cubic CdS(110) deposited on mullite-type Bi₂Al₄O₉(100) by r2SCAN+rVV10 -> ideal work of separation 0.709 J/m^2, shortest interatomic distance across the interface 2.08 Å, interface dipole (ID) 1.77 eV
In₀.₆₈₇₅Ga₀.₃₁₂₅As₀.₇₅P₀.₂₅/In₀.₅Al₀.₅As heterojunction, (001) orientation, at the in-plane lattice constant of InP by HSE06 with spin–orbit coupling -> conduction band step from In₀.₆₈₇₅Ga₀.₃₁₂₅As₀.₇₅P₀.₂₅ to In₀.₅Al₀.₅As 0.507 eV, valence band step from In₀.₅Al₀.₅As to In₀.₆₈₇₅Ga₀.₃₁₂₅As₀.₇₅P₀.₂₅ 0.200 eV, calculated band gap Eg of In₀.₆₈₇₅Ga₀.₃₁₂₅As₀.₇₅P₀.₂₅ 0.723 eV, calculated band gap Eg of In₀.₅Al₀.₅As 1.43 eV
cubic BaS(100)/cubic SnTe(100) interface by r2SCAN+rVV10 with HSE06 band edges -> valence band step from SnTe to BaS -2.42 eV, conduction band step from SnTe to BaS 0.391 eV
(100) Tl₂Cu₂ZrTiTe₆ surface (C2/m) by PBEsol -> work function φ 3.86 eV